compound; case; theory; remark; electric quadrupole coupling constant C_Q of the O-17 nucleus [MHz]
non-crystalline InGaZnO4 formed by cooling at 270 kelvin per picosecond; "O atom (bonded to 2 Ga and 1 Zn; 3.79 Å from the defect) at an O vacancy (charge 0; the missing O was bonded to 2 In and 1 Ga; nearest metals Ga at 1.1 Å, In at 2.0 Å, In at 3.0 Å, Zn at 3.2 Å and In at 3.6 Å)"; LAK on r2SCAN geometries; "such values missed their lab check; a learned potential made the glass; includes a lasting rearrangement of the glass"; 4.74